Calculated properties

| Crystal | Space group | Functional | Shear modulus [GPa] | Young's modulus [GPa] |
|---|---|---|---|---|
| VTcOF$_5$·4H$_2$O | P2$_1$ | r²SCAN+U+rVV10 | 30 | 73 |